* gas-phase ion-pair formation e⁻ + SiMe3(CF3) → SiMe3⁺ + CF3⁻ + e⁻: r2SCAN-D4//ωB97X-D3(BJ) (remark: not checked against measurements) thermochemical threshold energy at 0 K 8.49 eV
* O atom loss on electron ionization of gaseous RuO2H2 leaving a rearranged Ru(O)H2⁺ cation and 2 free electrons: CCSD(T)//ωB97X-D3(BJ) (remark: not checked against measurements; a large triples correction) thermochemical threshold energy at 0 K 13.79 eV
* electron-impact fragmentation of ZrCl2Br2 gas into the cation ZrClBr2⁺ and the atomic anion Cl⁻: B2GP-PLYP-D3(BJ)//ωB97X-D3(BJ) (remark: not checked against measurements) thermochemical threshold energy at 0 K 9.10 eV
* electron-impact fragmentation of AlH2(NiPr2) gas into the cation AlH(NiPr2)⁺ and the atomic anion H⁻: ωB97M-V//ωB97X-D3(BJ) (remark: not checked against measurements) thermochemical threshold energy at 0 K 8.65 eV